PBEsol ΔSCF on r2SCAN+rVV10 geometries run on clean (110) surface of GaAs, surface Ga atom (bonded to 3 As, and to Co of the adsorbate; 0.3 Å below the adsorbate-free surface's top heavy atom) beside intact adsorbed CoCp(CO)2, coverage 0.74 × 10¹⁴ cm⁻² (remark: its lab check passed, but had no case like this; its calibration, in a metal, may not carry over) finished: Ga 2p3/2 core-level binding energy (CLBE, from the surface's pre-adsorption vacuum level, aligned to one measured peak) = 1121.78 eV
HSE06 ΔSCF on r2SCAN+rVV10 geometries run on bare β-Ga2O3 (010) surface, surface Ga atom (bonded to 3 O, and to Cl of the adsorbate; 0.1 Å above the adsorbate-free surface's top heavy atom; one of 2 alike) beside the adsorbed product of the step TiCl4 → TiCl3* + Cl*, coverage 0.73 × 10¹⁴ cm⁻² (remark: its lab check passed, but had no case like this; the surface is metastable, as it has a lower form; its calibration, in a metal, may not carry over; the product may have lower forms) finished: Ga 2p3/2 core-level binding energy (CLBE, from the surface's pre-adsorption vacuum level, aligned to one measured peak) = 1123.28 eV
HSE06 ΔSCF on r2SCAN+rVV10 geometries run on bare GaN(10-10), surface Ga atom (bonded to 3 N, and to C of the adsorbate; 0.2 Å above the adsorbate-free surface's top heavy atom) beside reacted Pt(MeCp)Me3 (split into C8H13Pt (on Ga and N) and CH3 (on Ga)), coverage 1.01 per nm² (remark: its lab check passed, but had no case like this; its calibration, in a metal, may not carry over; other products may be lower) finished: Ga 2p3/2 core-level binding energy (CLBE, from the surface's pre-adsorption vacuum level, aligned to one measured peak) = 1121.46 eV
PBEsol ΔSCF on r2SCAN+rVV10 geometries run on bare Si0.5Ge0.5(100) in the p(2×2) buckled-dimer reconstruction, Ga atom (in C4H10Ga; bonded to 2 C, and to Ge of the surface) of reacted GaEt3 (split into C4H10Ga (on Ge) and C2H5 (on Si)), coverage 0.82 × 10¹⁴ cm⁻² (remark: its lab check passed, but had no case like this; one random arrangement of the alloy; its calibration, in a metal, may not carry over; other products may be lower) finished: Ga 2p3/2 core-level binding energy (CLBE, from the surface's pre-adsorption vacuum level, aligned to one measured peak) = 1121.72 eV
HSE06 ΔSCF on r2SCAN+rVV10 geometries run on hydroxylated MgO(111) substrate with 13.1 × 10¹⁴ bridging OH groups/cm², Ga atom (bonded to 3 C, and to O of the surface) of intact adsorbed GaMe3, coverage 1.09 × 10¹⁴ cm⁻² (remark: its lab check passed, but had no case like this; its calibration, in a metal, may not carry over) finished: Ga 2p3/2 core-level binding energy (CLBE, from the surface's pre-adsorption vacuum level, aligned to one measured peak) = 1119.62 eV